DFT results

Q: What does DFT-HSE06 give for an As dangling bond (backed by one As, one Ga and one In) near the interface of Al2O3 on As-terminated In0.5Ga0.5As(001) (1.4 Å into the In0.5Ga0.5As from interface 2, the lower As-terminated (001) face of In0.5Ga0.5As against Al2O3, total charge +1, reaction: As-H + H on an anion → bare As + H2) (remark: one path at one site in one model; the bonds that change differ from those named; more than one step, with one saddle converged; not checked against measurements)?
A: The energy of the transition state relative to the neutral dangling bond alone, H2 in the gas and a hole at the valence edge of In0.5Ga0.5As is 0.85 eV.